Calculated properties

With HSE06 ΔSCF on r2SCAN+rVV10 geometries, we obtain for a C atom (in C12H33HfN4; bonded to 2 H, N and C; C-N 1.48 Å, C-C 1.51 Å) of reacted Hf(NEtMe)4 (turned into C12H33HfN4 (with H from the slab, on O)) on amorphous HfO2 with 6.7 OH per nm² (coverage 0.42 per nm²) (remark: not checked against measurements; one small patch, and a learned potential made the glass; other products may be lower) an E_B(C 1s) − E_B(C 1s of C bonded to 2 H, N and C in gas-phase Hf(NEtMe)4) of -0.40 eV.
With r2SCAN ΔSCF on r2SCAN+rVV10 geometries, we obtain for a C atom (in a molecule with no bond to the surface; bonded to 3 H and C; one of 4 alike) of intact adsorbed Zr(NEtMe)4 on silylated SiO2 (α-cristobalite, (101) face) with 2.4 –OSi(CH₃)₃ and 2.4 residual OH per nm² (coverage 0.61 per nm²) (remark: not checked against measurements; one of several forms of this termination) a ΔBE(C 1s) relative to the C bonded to 3 H and C in gaseous tetrakis(ethylmethylamino)zirconium of -0.60 eV, an initial-state part of the C 1s shift (relative to C bonded to 3 H and C in gaseous Zr(NEtMe)4) of -0.13 eV and a final-state (screening) part of the C 1s shift (relative to C bonded to 3 H and C in gaseous Zr(NEtMe)4) of -0.47 eV.
With PBEsol ΔSCF on r2SCAN+rVV10 geometries, we obtain for a C atom (in C4H8O; bonded to 2 H and 2 C; one of 2 alike) of reacted butanal (inserted into a surface Si-N bond) on Si3N4 (amorphous, 4.3 NH2 + 4.3 NH per nm²) (coverage 0.86 per nm²) (remark: not checked against measurements; one small patch, and a learned potential made the glass; the surface is metastable, as it has a lower form; other products may be lower) a core-level C 1s binding-energy shift (relative to C bonded to 2 H and 2 C in gaseous butanal, a mean over 2 such atoms) of -1.93 eV.